Simulation summary

When Sn₄STe₃ (space group #6) is calculated with GGA-PBEsol, the formation enthalpy is -0.31 eV per atom.

When BaPbHf₂O₆ (space group #38) is calculated with GGA-PBE (remark: doubtful: it includes the strain energy of another functional's geometry), the formation enthalpy is -2.99 eV per atom.

When GeTaCSn (space group #25) is calculated with AM05, the formation enthalpy is 0.60 eV per atom.

When MoVS₂Se₂ (space group #187) is calculated with r2SCAN+rVV10 (remark: doubtful: it includes the strain energy of another functional's geometry), the formation enthalpy is -0.91 eV per atom.